First-principles data

a collision-limit estimate on r2SCAN-D4//PBE0-D3(BJ) with Lindemann falloff run on gas-phase reaction CH3CH2CH3 → CH3CHCH3 + H (remark: not checked against measurements) finished: log10 of an upper bound on the rate constant in s⁻¹ (300 °C, in 100 Pa of N2) = -17.5
a collision-limit estimate on ωB97M-V//PBE0-D3(BJ) with Lindemann falloff run on gas-phase reaction CH3NHCHCH2 → CH3NCHCH2 + H (remark: not checked against measurements) finished: log10 of an upper bound on the rate constant in s⁻¹ (300 °C, in 100 Pa of N2) = -16.3